Calculated properties

With PBE0-D3(BJ)//ωB97X-D3(BJ), we obtain for the gas-phase abstraction Ru(cymene)(chd) + H → Ru(cyclo[C(C(CH3)2)CHCHC(CH3)CHCH])(chd) + H2 (chd: 1,3-cyclohexadiene, cymene: p-cymene) (remark: the same calculation in ωB97M-V missed its lab check on activation energies) an activation enthalpy at 298 K relative to the separated reactants on the doublet surface of 3.0 kJ/mol.

With PBE0-D3(BJ), we obtain for the gas-phase reaction B(NEt2)3 + H2S → B(NEt2)2(SH) + HNEt2 (remark: not checked against measurements; the barrier from the reactants' complex may be much higher) a ΔH^‡ at 298 K for one step, referenced to isolated reactants of 65.3 kJ/mol and a ΔS_act at 298 K, 1 bar (one step, reactants at infinite separation) of -161 J/(mol K).

With RPBE//PBE0-D3(BJ), we obtain for the gas-phase reaction Rh(CH2CHCH2)3 → Rh(CH2CHCH2) + CH2CHCH2CH2CHCH2 (remark: the same calculation in ωB97M-V missed its lab check on main-group barriers; the saddle lies below the separated products) a ΔH‡ at 298 K for one step of 108.1 kJ/mol.

Calculations on the gas-phase proton-transfer reaction PtCl₂(CO)₂ + HCOOH → Pt(HCOO)Cl(CO)₂ + HCl with r2SCAN-D4//ωB97X-D3(BJ) (remark: the same calculation in ωB97M-V missed its lab check on activation energies) yield a H(TS) − H(separated reactants) at 298 K on the singlet (S = 0) surface of 25.1 kJ/mol.

Calculations on the gas-phase addition Nb((CH3)3CN)(N(CH3)2)3 + HCl → Nb((CH3)3CNH)(N(CH3)2)3Cl with PBE0-D3(BJ)//ωB97X-D3(BJ) (remark: not checked against measurements) yield a H(TS) − H(separated reactants) at 298 K on the singlet (S = 0) surface of -49.3 kJ/mol.

Calculations on the gas-phase oxidative addition WCp2 + H2 → WH2Cp2 with PW6B95-D3(BJ)//ωB97X-D3(BJ) (remark: the same calculation in ωB97M-V missed its lab check on activation energies; strong spin-orbit coupling is left out) yield a transition-state enthalpy relative to the separated reactants at 298 K for the triplet pathway of 68.5 kJ/mol.

Calculations on the gas-phase reaction GaCl2(NEtMe) → GaCl2(NHMe) + C2H4 with r2SCAN-D4//PBE0-D3(BJ) (remark: not checked against measurements) yield an enthalpy of activation, ΔH‡, at T = 298 K for one step of 272.5 kJ/mol.

With r2SCAN-D4//ωB97X-D3(BJ), we obtain for the vapor-phase conversion of Al(C₂H₅)₃ and OH into Al(C₂H₄)(C₂H₅)₂ and H₂O by an abstraction mechanism (remark: the same calculation in ωB97M-V missed its lab check on activation energies; the saddle lies below the separated products) an activation enthalpy at 298 K relative to the separated reactants on the doublet surface of -194.4 kJ/mol.

Calculations on the insertion SiHCl₃(g) + SiF₂(g) → SiHF₂SiCl₃(g) with CCSD(T)//ωB97X-D3(BJ) (remark: the same calculation in ωB97M-V missed its lab check on activation energies) yield a H(TS) − H(separated reactants) at 298 K on the singlet (S = 0) surface of 122.6 kJ/mol.

With PBE0-D3(BJ)//ωB97X-D3(BJ), we obtain for the gas-phase reaction Si(CH3)3(N(CH3)2) + SiH(OSiH3)3 → SiH(CH3)3 + Si(OSiH3)3(N(CH3)2) (second reactant: a molecular model of a hydride; surface modeled: silica) (remark: not checked against measurements) a H(TS) − H(separated reactants) at 298 K on the singlet (S = 0) surface of 86.6 kJ/mol.

With CCSD(T)//PBE0-D3(BJ), we obtain for the gas-phase reaction MoH6 + NH3 → MoH5(NH2) + H2 (remark: not checked against measurements; the reactants first form a complex; the barrier from the reactants' complex may be much higher) a ΔH^‡ at 298 K for one step, referenced to isolated reactants of -25.6 kJ/mol.

With r2SCAN-D4//PBE0-D3(BJ), we obtain for the gas-phase reaction ZrCp(NMe2)3 + NH3 → Zr(NH2)(NMe2)3 + CpH (remark: not checked against measurements; the barrier from the reactants' complex may be much higher) a ΔH^‡ at 298 K for one step, referenced to isolated reactants of 102.0 kJ/mol.

With PBE0-D3(BJ), we obtain for the gas-phase reaction Ag(NEtMe) → Ag(NHMe) + C2H4 (remark: not checked against measurements) an enthalpy of activation, ΔH‡, at T = 298 K for one step of 194.3 kJ/mol and a ΔS‡ (298 K, 1 bar), one step of -3 J/(mol K).

With PW6B95-D3(BJ)//ωB97X-D3(BJ), we obtain for the gas-phase reaction HfCpCl3 + Si(OCH3)(OSiH3)3 → Hf(CH3O)Cl3 + Si(OSiH3)3(cyclo[CHCHCHCHCH]) (second reactant: a molecular model of a methoxy group; surface modeled: silica) (remark: not checked against measurements; another of the model's groups binds in the highest saddle, which may lie too low) a H(TS) − H(separated reactants) at 298 K on the singlet (S = 0) surface of 133.0 kJ/mol.

Calculations on the gas-phase ligand exchange Mo(CH2CHCH2)Cp(CO)2 + SiH2Cl2 → MoCpCl(CO)2 + SiH2ClCH2CHCH2 with PBE0-D3(BJ)//ωB97X-D3(BJ) (remark: not checked against measurements; part of the path wasn't followed, so the barrier may be higher) yield a H(TS) − H(separated reactants) at 298 K on the singlet (S = 0) surface of 141.5 kJ/mol.

Calculations on the gas-phase reaction MoOF3 + SiH4 → Mo(O)HF2 + SiH3F with r2SCAN-D4//PBE0-D3(BJ) (remark: not checked against measurements) yield a ΔH^‡ at 298 K for one step, referenced to isolated reactants of 13.0 kJ/mol.

Calculations on the gas-phase reaction La(OEt)3 + H2O → La(OH)(OEt)2 + EtOH with ωB97M(2)//PBE0-D3(BJ) (remark: not checked against measurements; the saddle lies below the separated products; the reactants first form a complex; the barrier from the reactants' complex may be much higher) yield a ΔH^‡ at 298 K for one step, referenced to isolated reactants of -64.0 kJ/mol.

Calculations on the gas-phase reaction InH2(OSiMe3) → InH + SiMe3(OH) with r2SCAN-D4//PBE0-D3(BJ) (remark: not checked against measurements) yield an enthalpy of activation, ΔH‡, at T = 298 K for one step of 167.6 kJ/mol.

With PBE0-D3(BJ), we obtain for the gas-phase reaction GaH3 → GaH + H2 (remark: not checked against measurements) an enthalpy of activation, ΔH‡, at T = 298 K for one step of 225.8 kJ/mol and a ΔS‡ (298 K, 1 bar), one step of 17 J/(mol K).

With r2SCAN-D4//ωB97X-D3(BJ), we obtain for the gas-phase reaction HfCl4 + Si(CH3)(OSiH3)3 → Hf(CH3)Cl3 + SiCl(OSiH3)3 (second reactant: a molecular model of a methyl; surface modeled: a low-k organosilicate) (remark: not checked against measurements; another of the model's groups binds in the highest saddle, which may lie too low) a H(TS) − H(separated reactants) at 298 K on the singlet (S = 0) surface of 132.2 kJ/mol.

Calculations on the gas-phase protolysis NbBr5 + HI → NbBr4I + HBr with PW6B95-D3(BJ)//ωB97X-D3(BJ) (remark: the same calculation in ωB97M-V missed its lab check on activation energies) yield a H(TS) − H(separated reactants) at 298 K on the singlet (S = 0) surface of 12.1 kJ/mol.

With ωB97M(2)//PBE0-D3(BJ), we obtain for the gas-phase reaction V(OEt)4 + H2O → V(OH)(OEt)3 + EtOH (remark: not checked against measurements; the saddle lies below the separated products; the barrier from the reactants' complex may be much higher) a ΔH^‡ at 298 K for one step, referenced to isolated reactants of 15.7 kJ/mol.

With r2SCAN-D4//PBE0-D3(BJ), we obtain for the gas-phase reaction Al(OEt)3 + H2S → Al(OEt)2(SH) + EtOH (remark: not checked against measurements; the saddle lies below the separated products; the reactants first form a complex; the barrier from the reactants' complex may be much higher) a ΔH^‡ at 298 K for one step, referenced to isolated reactants of -39.6 kJ/mol.

Calculations on the gas-phase reaction Ti(OtBu)4 + HF → TiF(OtBu)3 + tBuOH with r2SCAN-D4//PBE0-D3(BJ) (remark: not checked against measurements; the reactants first form a complex; the barrier from the reactants' complex may be much higher) yield a ΔH^‡ at 298 K for one step, referenced to isolated reactants of -35.1 kJ/mol.

With r2SCAN-D4//ωB97X-D3(BJ), we obtain for gas-phase CH₃OH activation by PtCl₂(CO)₂ through oxidative addition to yield PtH(CH₃O)Cl₂(CO)₂ (remark: the same calculation in ωB97M-V missed its lab check on activation energies) a H(TS) − H(separated reactants) at 298 K on the singlet (S = 0) surface of 233.9 kJ/mol.

With ωB97M-V//PBE0-D3(BJ), we obtain for the gas-phase reaction BiH2(NEt2) → BiH + HNEt2 (remark: not checked against measurements; the products need a change of spin) an enthalpy of activation, ΔH‡, at T = 298 K for one step of 134.9 kJ/mol, a Δ‡G (one step, 298 K, 1 bar) of 135 kJ/mol, a Δ‡G (one step, 500 K, 1 bar) of 136 kJ/mol and a Δ‡G (one step, 700 K, 1 bar) of 137 kJ/mol.

With ωB97M-V//PBE0-D3(BJ), we obtain for the gas-phase reaction TaCl5 + NH3 → TaCl4(NH2) + HCl (remark: not checked against measurements; the barrier from the reactants' complex may be much higher) a ΔH^‡ at 298 K for one step, referenced to isolated reactants of 23.8 kJ/mol, a Gibbs free energy of activation at 298 K and 1 bar (one step, relative to separated reactants) of 67 kJ/mol, a Gibbs free energy of activation at 500 K and 1 bar (one step, relative to separated reactants) of 96 kJ/mol and a Gibbs free energy of activation at 700 K and 1 bar (one step, relative to separated reactants) of 125 kJ/mol.

Calculations on the gas-phase reaction Si(OMe)3(OiPr) → SiH(OMe)3 + Me2CO with r2SCAN-D4//PBE0-D3(BJ) (remark: not checked against measurements) yield an enthalpy of activation, ΔH‡, at T = 298 K for one step of 270.3 kJ/mol.

Calculations on the gas-phase reaction Si(CH3)3(NHSi(CH3)3) + HOSiH2OSiH2OH → Si(CH3)3(OSiH2OSiH2OH) + Si(CH3)3(NH2) (second reactant: a molecular model of a pair of neighbouring silanols; surface modeled: silica) with PW6B95-D3(BJ)//ωB97X-D3(BJ) (remark: not checked against measurements; a proton relay through the neighboring OH wasn't searched, and can be far lower) yield a H(TS) − H(separated reactants) at 298 K on the singlet (S = 0) surface of 49.7 kJ/mol.

Calculations on the gas-phase protolysis NbF5 + CH3OH → Nb(CH3O)F4 + HF with PBE0-D3(BJ)//ωB97X-D3(BJ) (remark: the same calculation in ωB97M-V missed its lab check on activation energies; the saddle lies below the separated products) yield a H(TS) − H(separated reactants) at 298 K on the singlet (S = 0) surface of -3.3 kJ/mol.

Calculations on the gas-phase addition of HI to WOF₄ to form W(OH)F₄I with r2SCAN-D4//ωB97X-D3(BJ) (remark: not checked against measurements) yield a H(TS) − H(separated reactants) at 298 K on the singlet (S = 0) surface of 74.8 kJ/mol.

Calculations on the gas-phase reaction Fe(acac)3 + HF → FeF(acac)2 + Hacac (acac: acetylacetonato) with ωB97M(2)//ωB97M-V (remark: not checked against measurements; a ground state's spin is unsure; the barrier from the reactants' complex may be much higher) yield a ΔH^‡ at 298 K for one step, referenced to isolated reactants of 37.5 kJ/mol.